crystal; space group; case; method; remark; result
As2Ga7P2Sb3; Cm, #8; neutral Ga antisite on the As site (Ga_As) (site 1 of 2), 42-atom cell; r2SCAN; -; "average outward relaxation of the first-neighbor shell around the defect -0.053 angstrom; maximum displacement of a host atom from its unrelaxed position 0.105 angstrom"
cubic ClNaO3; -; substitutional Sr impurity at the Na site (Sr_Na), 1 in 8; PBEsol; -; substitution energy E_sub 0.4 eV
AgZn2BO4; I-42m; -; HLE17; doubtful; harmonic average of the effective mass of holes over crystal directions 1.597 m0
CsRbAuCl; R3m; (11-20) surface, 7.2 Å film; PET-OMAD-S (machine-learned potential); -; γ_surf 0.2 J/m^2
CaBi2O4; C2/m; (001) surface, 18.3 Å film; HSE06; -; electron affinity (EA) 3.1 eV
Sr3ScTi2O9; P-3m1; N substituting for O (next to 2 Ti), 1 in 18; HSE12s; -; electronic density of states near the Fermi level (within about 0.4 eV) 0.092 states/eV per atom
Ba2LaO6Ta; R-3, #148; substitutional Bi impurity at the Ba site (Bi_Ba), 1 in 6; mBEEF; doubtful: it includes the strain energy of another functional's geometry; substitution energy E_sub 6.3 eV
ordered Sn0.125Ge0.75Si0.125; Cm, #8; neutral Si-site vacancy (V_Si) (next to 4 Ge), 48-atom cell; r2SCAN; doubtful: a label or description may not fit the structure that was computed; electronic density of states near the Fermi level (within about 0.4 eV) 0.126 states/eV per atom
AsCuSe2; Pnma, #62; free-standing 2D crystal, 2 layers; HSE06+D3(BJ); -; electron affinity (EA) 4.4 eV
Bi2InSe4; R-3m, #166; -; r²SCAN+D4+SOC; -; volume per atom 28 Å³ per atom
Ge3OY5; P6_3/mcm, #193; substitutional Cl impurity at the O site (Cl_O), 1 in 4; SOGGA; -; electronic density of states near the Fermi level (within about 0.4 eV) 0.474 states/eV per atom
GaIn2PSb2(11-20) surface; P3m1, #156; 8.7 Å film; r2SCAN; -; calculated lowest direct bandgap 1.201 eV
Mg5Sb(100) surface; Cmmm, #65; 6.6 Å film; BEEF-vdW; -; electronic density of states near the Fermi level (within about 0.2 eV) 0.445 states/eV per atom
Pd5SSc; P4/mmm, #123; neutral Pd-site vacancy (V_Pd) (11-fold site), 28-atom cell; PBEsol; -; electronic density of states near the Fermi level (within about 0.4 eV) 0.411 states/eV per atom
As2CaCo2(100) surface; P4/nmm, #129; 6.1 Å film; PBEsol+DMFT; -; "largest paramagnetic-state d-shell local moment at long times 0.456 μ_B; instantaneous d-shell moment (maximum over sites) 1.459 μ_B; QP mass enhancement 1.585"
CoNi2Se4(010) surface; C2/m, #12; 9.0 Å film; r2SCAN; -; γ_surf 0.5 J/m^2
AsNaNiO4; R-3, #148; substitutional N impurity at the O site (N_O) (3-fold site), 1 in 24; EV93; -; "total spin moment m_s of the cell 10.99 μ_B; largest local magnetic moment (spin contribution) 1.617 μ_B"
Sr2Ni4Ga3Sn; C222; Hg substituting for Ga (4-fold site), 1 in 9; optB88-vdW; -; electronic density of states near the Fermi level (within about 0.4 eV) 0.582 states/eV per atom
YPdZn; P31m; Au substituting for Zn, 1 in 9; PBEsol; -; substitution energy E_sub -0.4 eV
InV2(100) surface; I4/mmm, #139; 6.3 Å film; HSE06; doubtful: it includes the strain energy of another functional's geometry; γ_surf 2.2 J/m^2
Rh5Ti6V(010) surface; Cmmm, #65; 19.3 Å film; r2SCAN; -; "average distance from each atom to its closest neighbor 2.610 angstrom; film thickness measured between the outermost atomic centers 17.36 angstrom; shortest interatomic contact 2.518 angstrom"
LuNOV; P4/mmm, #123; neutral O-site vacancy (v_O), 32-atom cell; MS-PBEl; -; "total spin moment m_s of the cell 0.000 μ_B; largest local magnetic moment (spin contribution) 2.383 μ_B"
Sb2SiY4; I-42d, #122; substitutional As impurity at the Sb site (As_Sb), 1 in 8; HSEsol; -; electronic density of states near the Fermi level (within about 0.4 eV) 0.687 states/eV per atom
C4HgN4Rb2; I4_1/amd, #141; neutral interstitial O atom (O_i), 44-atom cell; r²SCAN+rVV10; -; "total spin moment m_s of the cell 2 μ_B; largest local magnetic moment (spin contribution) 1.720 μ_B"